Simulation summary

With r2SCAN, we obtain for Ca3Ta2O8 (Cmce, orthorhombic) an ε_inf of 3.20, an ionic dielectric constant ε_ion of 4.73, an optical refractive index of 1.79, a birefringence Δn of 0.005, an optical reflectivity at photon energies below Eg of 0.080 and an electronic part of the polarisability (αel) of 19.9 Å³ per formula unit.